Calculated properties

At the r2SCAN+rVV10 level, PbSb2Te4 [R-3m] shows a density of 6.87 g/cm³, an energy above competing phases of 7 meV/atom and a cohesive energy of 2.90 eV/atom. According to r2SCAN+rVV10, Cd₃Te₂S [P3m1, #156] has a density of 5.53 g/cm³, an energy above competing phases of 45 meV/atom and a cohesive energy of 2.56 eV/atom. According to r2SCAN meta-GGA, LaNi4Zn8 [I4/mmm] has a density of 8.04 g/cm³, an energy above competing phases of 42 meV/atom, a cohesive energy of 2.91 eV/atom and a states at Fermi level of 0.61 per eV per atom. According to r2SCAN+rVV10, Ta₂Bi₂CaO₉ [I4/mmm, #139] has a density of 8.73 g/cm³, an energy above competing phases of 49 meV/atom and a cohesive energy of 6.16 eV/atom. At the DFT (PBEsol) level, delafossite ScCuO₂ [R3̄m, #166] shows a density of 4.65 g/cm³ and an energy above competing phases of 17 meV/atom. According to r2SCAN+rVV10, Pb₇SCl₁₂ [R3̄, #148] has a density of 4.78 g/cm³, an energy above competing phases of 101 meV/atom and a cohesive energy of 3.31 eV/atom. According to r2SCAN+rVV10, Nb₆HgTe₈ [P3̄, #147] has a density of 8.09 g/cm³, an energy above competing phases of -6 meV/atom, a cohesive energy of 4.63 eV/atom and a states at Fermi level of 0.42 per eV per atom. According to r2SCAN meta-GGA, Sc3TlB [Pm-3m] has a density of 5.70 g/cm³, an energy above competing phases of 70 meV/atom, a cohesive energy of 4.50 eV/atom and a states at Fermi level of 0.77 per eV per atom.